Calculated properties

[harmonic transition-state theory on rev-vdW-DF2] dissociation of adsorbed AlH3Cl into AlH3* and Cl* on Al-terminated θ-CuAl2(001) (remark: this method missed its lab check on barriers): 200 °C forward rate constant, log10(k/s⁻¹) = 9.4, 300 °C forward rate constant, log10(k/s⁻¹) = 10.1, 400 °C forward rate constant, log10(k/s⁻¹) = 10.6, log10 of the reverse rate constant in s⁻¹ at 300 °C, per site at unit coverages = 10.4
[harmonic transition-state theory on optB88-vdW//rev-vdW-DF2] reaction Ti(N(CH3)2)3(NH2)(Cp)* → Ti(N(CH3)2)3Cp(NH)* + H* on N/Ti-terminated TiN(100) (remark: the same calculation in rev-vdW-DF2 missed its lab check on barriers): 200 °C forward rate constant, log10(k/s⁻¹) = 2.0, 300 °C forward rate constant, log10(k/s⁻¹) = 3.8, 400 °C forward rate constant, log10(k/s⁻¹) = 5.1, log10 of the reverse rate constant in s⁻¹ at 300 °C, per site at unit coverages = 6.2
[harmonic transition-state theory on RPBE//rev-vdW-DF2] the reaction AlH3* + CoCl2* → AlH3Cl* + CoCl* on Al/Co-terminated CoAl(110) (remark: the program warned about an electronic state; only an estimate, as no saddle converged): base-10 logarithm of the per-site forward rate constant in s⁻¹ at 200 °C and unit coverages = 13.0, base-10 logarithm of the per-site forward rate constant in s⁻¹ at 300 °C and unit coverages = 13.1, base-10 logarithm of the per-site forward rate constant in s⁻¹ at 400 °C and unit coverages = 13.1, log10 of the reverse rate constant in s⁻¹ at 300 °C, per site at unit coverages = 6.1
[harmonic transition-state theory on r²SCAN+rVV10//rev-vdW-DF2] reaction acac* + HI* → Hacac* + I* on Co(0001), Hacac: acetylacetone (enol), acac: acetylacetonate (remark: the same calculation in rev-vdW-DF2 missed its lab check on barriers; no saddle, as the path falls straight to the products): base-10 logarithm of the per-site forward rate constant in s⁻¹ at 200 °C and unit coverages = 9.6, base-10 logarithm of the per-site forward rate constant in s⁻¹ at 300 °C and unit coverages = 10.1, base-10 logarithm of the per-site forward rate constant in s⁻¹ at 400 °C and unit coverages = 10.4, log10 of the reverse rate constant in s⁻¹ at 300 °C, per site at unit coverages = 0.2
[harmonic transition-state theory on rev-vdW-DF2] decomposition of adsorbed Ru(PF3)5 to adsorbed Ru(PF3)4 and adsorbed PF3 on Ru(0001) with 3.8 preadsorbed N atoms per nm², 1.59 nm² cell (remark: this method missed its lab check on clean surfaces' barriers; the barrier may be too high, as the path starts above the reactants' lowest state; further bonds break past the saddle): 200 °C forward rate constant, log10(k/s⁻¹) = 1.2, 300 °C forward rate constant, log10(k/s⁻¹) = 3.2, 400 °C forward rate constant, log10(k/s⁻¹) = 4.6, log10 of the unblocked reaction probability per gas-surface encounter at 300 °C (no blocking by the layer) = -9.9
[harmonic transition-state theory on rev-vdW-DF2] scission of surface-bound AlH(CH3)2F into surface-bound AlH(CH3)F and CH3 on the Al/Ir termination of IrAl(110) (remark: this method missed its lab check on barriers; a bond is so stretched that an adsorbate may be little more than its pieces): 200 °C forward rate constant, log10(k/s⁻¹) = 11.5, 300 °C forward rate constant, log10(k/s⁻¹) = 11.8, 400 °C forward rate constant, log10(k/s⁻¹) = 12.0, log10 of the reverse rate constant in s⁻¹ at 300 °C, per site at unit coverages = 7.4
[harmonic transition-state theory on optB88-vdW//rev-vdW-DF2] reaction Ti(CH3CH(CH3)O)(CH3C(CH3)O)* → Ti(CH3CH(CH3)O)* + CH3C(CH3)O* on Al-terminated γ-TiAl(110) (remark: the same calculation in rev-vdW-DF2 missed its lab check on barriers): 200 °C forward rate constant, log10(k/s⁻¹) = -3.3, 300 °C forward rate constant, log10(k/s⁻¹) = -0.5, 400 °C forward rate constant, log10(k/s⁻¹) = 1.4, log10 of the reverse rate constant in s⁻¹ at 300 °C, per site at unit coverages = 4.4
[harmonic transition-state theory on rev-vdW-DF2] elementary step SiH3N(CH3)2* + * → N(CH3)2* + SiH3* on Si-terminated NiSi2(111) (remark: this method missed its lab check on barriers; only an estimate, as no saddle converged): 200 °C forward rate constant, log10(k/s⁻¹) = 9.1, 300 °C forward rate constant, log10(k/s⁻¹) = 9.7, 400 °C forward rate constant, log10(k/s⁻¹) = 10.1, log10 of the reverse rate constant in s⁻¹ at 300 °C, per site at unit coverages = 3.4, base-10 logarithm of the reactive sticking coefficient at 300 °C = -1.0
[harmonic transition-state theory on rev-vdW-DF2] CH2C(O)O* → CHC(O)O* + H* on Rh(211) (remark: this method missed its lab check on barriers): 200 °C forward rate constant, log10(k/s⁻¹) = 6.5, 300 °C forward rate constant, log10(k/s⁻¹) = 7.7, 400 °C forward rate constant, log10(k/s⁻¹) = 8.5, log10 of the reverse rate constant in s⁻¹ at 300 °C, per site at unit coverages = 6.8
[harmonic transition-state theory on RPBE//rev-vdW-DF2] the reaction Al(CH2CHCH2)(CH3)* → Al(CH3)* + CH2CHCH2* on Al/Rh-terminated RhAl(110): 200 °C forward rate constant, log10(k/s⁻¹) = 10.9, 300 °C forward rate constant, log10(k/s⁻¹) = 11.2, 400 °C forward rate constant, log10(k/s⁻¹) = 11.4, log10 of the reverse rate constant in s⁻¹ at 300 °C, per site at unit coverages = 5.8
[harmonic transition-state theory on RPBE//rev-vdW-DF2] splitting of surface-bound N2H4 into 2 surface-bound NH2 fragments on molybdenum(110) with a pre-existing oxygen coverage of 8.0 atoms per nm², 1.12 nm² cell: 200 °C forward rate constant, log10(k/s⁻¹) = 7.4, 300 °C forward rate constant, log10(k/s⁻¹) = 8.3, 400 °C forward rate constant, log10(k/s⁻¹) = 9.0, log10 of the reverse rate constant in s⁻¹ at 300 °C, per site at unit coverages = -9.6
[harmonic transition-state theory on r²SCAN+rVV10//rev-vdW-DF2] the reaction Ti(CH2)* → Ti* + CH2* on Si-terminated C54-TiSi2(111) (remark: the same calculation in rev-vdW-DF2 missed its lab check on barriers; the saddle has no imaginary mode on a rigid slab): 200 °C forward rate constant, log10(k/s⁻¹) = 3.5, 300 °C forward rate constant, log10(k/s⁻¹) = 5.1, 400 °C forward rate constant, log10(k/s⁻¹) = 6.3, log10 of the reverse rate constant in s⁻¹ at 300 °C, per site at unit coverages = 7.6
[harmonic transition-state theory on r²SCAN+rVV10//rev-vdW-DF2] the reaction CH3CH2CH2C* → CH3CH2CHC* + H* on W(110) (remark: the same calculation in rev-vdW-DF2 missed its lab check on barriers): 200 °C forward rate constant, log10(k/s⁻¹) = 9.4, 300 °C forward rate constant, log10(k/s⁻¹) = 10.0, 400 °C forward rate constant, log10(k/s⁻¹) = 10.4, log10 of the reverse rate constant in s⁻¹ at 300 °C, per site at unit coverages = 6.5
[harmonic transition-state theory on rev-vdW-DF2] the reaction Ta(NH2)F3* → Ta(NH)F3* + H* on N-terminated ε-TaN(10-11) (remark: this method missed its lab check on barriers): 200 °C forward rate constant, log10(k/s⁻¹) = 3.5, 300 °C forward rate constant, log10(k/s⁻¹) = 5.2, 400 °C forward rate constant, log10(k/s⁻¹) = 6.4, log10 of the reverse rate constant in s⁻¹ at 300 °C, per site at unit coverages = -5.5
[harmonic transition-state theory on optB88-vdW//rev-vdW-DF2] surface reaction cyclo[CH(O)CHCHCHCH](a) → CHCHCHCHCHO(a) on the Ni(111) facet (remark: the same calculation in rev-vdW-DF2 missed its lab check on barriers): 200 °C forward rate constant, log10(k/s⁻¹) = 7.1, 300 °C forward rate constant, log10(k/s⁻¹) = 8.2, 400 °C forward rate constant, log10(k/s⁻¹) = 9.0, log10 k_b(300 °C) in s⁻¹, backward reaction = 5.6
[harmonic transition-state theory on optB88-vdW//rev-vdW-DF2] elementary step AlBr3* + * → AlBr2* + Br* on Al3Ta(110) with Al termination (remark: the same calculation in rev-vdW-DF2 missed its lab check on barriers): 200 °C forward rate constant, log10(k/s⁻¹) = 8.8, 300 °C forward rate constant, log10(k/s⁻¹) = 9.4, 400 °C forward rate constant, log10(k/s⁻¹) = 9.9, log10 of the reverse rate constant in s⁻¹ at 300 °C, per site at unit coverages = 11.7, base-10 logarithm of the reactive sticking coefficient at 300 °C = 0.0